First-principles data

Compound & Symmetry & Theory & Result \\
\hline
tetragonal LuGeS & P4/nmm, #129 & r2SCAN+SOC & ΔE$_{f}$ -1.45 eV/atom \\
trigonal scandium aluminum nitride Sc$_{5}$AlN$_{6}$ & P-3m1, #164 & r²SCAN & cell length a 3.141 Å; lattice parameter c 15.35 Å; density 4.251 g/cm³; avg. NN distance r$_{NN}$ 2.211 Å \\